formula  symmetry  case  functional  result
Hf3Ti2Se9Te  P3m1, trigonal  vanadium-on-Hf substitution (site 1 of 3), 1 in 9  rVV10  ΔE_sub 2.24 eV
In3Se2S2  C2/m  (110) surface, 3.7 Å film  DFT (r2SCAN)  mean nearest-neighbor separation 2.551 angstrom; slab thickness between the outermost nuclei 2.882 angstrom; smallest interatomic separation 2.505 angstrom